{"formula": "rhombohedral In2MgN2", "sg": "R-3m", "case": "(10-14) surface, In termination above N", "xc": "DFT (r2SCAN)", "out-of-plane displacement of outer indium atoms (positive away from the slab centre) [Å]": -0.12}
{"formula": "orthorhombic MnP", "sg": "Pnma", "case": "(100) surface, ending in half a plane of Mn over P", "xc": "DFT (r2SCAN)", "out-of-plane displacement of outer manganese atoms (positive away from the slab centre) [Å]": 0.04}
{"formula": "D019 GaTi3", "sg": "P63/mmc", "case": "(10-10) surface, TiGa termination above 2 Ti", "xc": "DFT (r2SCAN)", "out-of-plane displacement of outer gallium atoms (positive away from the slab centre) [Å]": -0.05, "out-of-plane displacement of outer titanium atoms (positive away from the slab centre) [Å]": 0.03}
{"formula": "orthorhombic Ag2GeSeS2", "sg": "Cmc21", "case": "(110) surface, GeSeS termination above Ag", "xc": "DFT (r2SCAN)", "out-of-plane displacement of outer germanium atoms (positive away from the slab centre) [Å]": -0.51, "out-of-plane displacement of outer selenium atoms (positive away from the slab centre) [Å]": 0.26, "out-of-plane displacement of outer sulfur atoms (positive away from the slab centre) [Å]": 0.00}
{"formula": "monoclinic ZnSeO4·H2O", "sg": "C2/c", "case": "(011) surface, O (out of 3 O) termination above 2 O (out of 3 O) and SeH", "xc": "DFT (r2SCAN)", "out-of-plane displacement of outer oxygen atoms (positive away from the slab centre) [Å]": -0.13}
{"formula": "cubic Rh3ZrB", "sg": "Pm-3m", "case": "(100) surface, half a layer of ZrRh termination above Rh2B", "xc": "DFT (r2SCAN)", "out-of-plane displacement of outer zirconium atoms (positive away from the slab centre) [Å]": -0.41, "out-of-plane displacement of outer rhodium atoms (positive away from the slab centre) [Å]": 0.13}
{"formula": "monoclinic InAs2Se6", "sg": "C2/c", "case": "(11-1) surface, Se termination above Se and AsSe2", "xc": "r²SCAN+rVV10", "out-of-plane displacement of outer selenium atoms (positive away from the slab centre) [Å]": -0.35}
{"formula": "monoclinic CsI4", "sg": "P21/c", "case": "(102) surface, I termination above CsI", "xc": "r²SCAN+rVV10", "out-of-plane displacement of outer iodine atoms (positive away from the slab centre) [Å]": 0.20}